Computed values

We ran PET-OMat-S (machine-learned potential) on C₆Nb₂Si₃W [#156] and found that its minimum optical phonon frequency ω_min at the Γ point (imaginary modes negative) is 48.87 1/cm.